Formula & Symmetry & Case & Theory & Result \\
\hline
PbCdSn$_{2}$Te$_{4}$ (010) surface & C2/m & 6.6 Å thin film & hybrid DFT (HSE06) & theoretical min. direct gap 0.480 eV \\
wurtzite GaP & P6$_{3}$mc & Cl substituting for P (Cl$_\text{P}$), 1 of 18 replaced & DFT (PBEsol) & substitutional energy 1.8 eV \\
Sn$_{2}$PtSe$_{2}$S$_{4}$ & Cm & - & vdW-DF-cx & theoretical electronic band gap 1.0 eV \\
Ba$_{2}$AgSi & - & film, in (11$\bar{2}$0) orientation,, thickness ≈ 9 Å, indices referred to the ordered cell, Cu substituted for the outermost Ag & DFT (PBEsol) & electron work function 2.5 eV \\